First-principles data

Task: estimate the DFT-r2SCAN result for Y segregated to the Σ3(110) twist grain boundary of bcc Mo (most stable site, solute coverage of 1 atom per 0.84 nm²).
Answer: shortest Y–Mo interatomic distance involving the solute 2.75 angstrom, Bader charge on the Y solute atom 1.24 e and atomic volume of the Y solute (Voronoi) 17.4 Å3